bare (100) face of Si0.5Ge0.5 reconstructed into a p(2×2) pattern of tilted dimers, one impact of a neutral 15 eV Ar atom, incident along the normal, aimed at a point 0.1 Å from the highest Si atom, on a line that passes 0.10 Å from Si 0.9 Å below the top and 1.97 Å from Ge 3.1 Å below the top, slab at 0 K, at the moment of the greatest force on the projectile by r2SCAN meta-GGA (remark: not checked against measurements; one trajectory, not a mean) => potential energy relative to the slab at rest and the projectile at infinity 8.00 eV
single free layer of graphene, one impact of a neutral 50 eV Ar atom, incident at 55° from the normal, on a line that passes 1.92 Å from C at the top and 1.27 Å from C at the top, slab at 0 K, at the moment of the greatest force on the projectile by r2SCAN meta-GGA (remark: not checked against measurements; one trajectory, not a mean) => potential energy relative to the slab at rest and the projectile at infinity 10.90 eV